Computed values

## Fe2CoAg [Pmmm], (110) surface, 8.6 Å film
DFT-PBEsol results
density of states N(E) averaged over approximately EF ± 0.2 eV: 1.069 states/eV per atom
spin polarization P close to the Fermi level: -71.25 %
largest local magnetic moment (spin contribution): 2.795 Bohr magnetons

## ordered Mo₀.₅W₀.₅Se₂ [P3̄m1, #164], substitutional antimony impurity at the selenium site (site 2 of 4), 1 in every 24 substituted
DFT-PBE results
remark: doubtful
net spin magnetisation per cell: 0.000 Bohr magnetons
largest local magnetic moment (spin contribution): 0.000 Bohr magnetons

## ordered Al₀.₇₅In₀.₂₅N [Pm3̄m, #221], neutral aluminum monovacancy, 32-atom supercell, elemental reference states
r2SCAN+rVV10 results
remark: doubtful: it includes the strain energy of another functional's geometry
formation energy E_f: 5.7 eV

## ordered WS₁.₇₅Te₀.₂₅ [Cm, #8], 2D sheet, 2L
WC results
calculated electronic band gap: 1.0 eV

## TaWMoSi₆ [Fmm2, #42], neutral silicon monovacancy (next to 3 Mo, 5 Si, 1 Ta and 1 W), 27-atom supercell, elemental reference states
DFT-r2SCAN results
formation energy E_f: 2.7 eV

## Ti4CS [I-4m2], (100) surface, 6.7 Å film
DFT-PBEsol results
work function: 3.6 eV

## SrPbHfTiO₆ [Pmmm, #47]
DFT-PBEsol results
electron effective mass m*: 0.70 m_0

## Al₃PAs₂ [Cm, #8]
GFN1-xTB (tight binding) results
volume per atom: 21 Å³/atom

## VPt₂Se₆ [C2/m, #12]
PBE+D3(BJ) results
volume per atom: 20 Å³/atom

## AlBN₂ [Cm, #8]
PBE+D3(BJ) results
a: 9.361 Å
b-axis length: 2.809 Å
c-axis lattice parameter: 8.103 Å
β (conventional cell): 115.4 degrees

## Co, (0001) film, about 10 Å thick, with Al for the outermost Co
DFT-PBE results
mean nearest-neighbour distance: 2.478 Å
vertical height h between the lowest and highest atoms: 8.249 Å
nearest-neighbour distance from a substitution site to the rest of the slab: 2.556 Å

## Fe₂NiNO (110) [I4mm, #107], thickness t = 4.0 Å
DFT (LDA) results
work function: 4.7 eV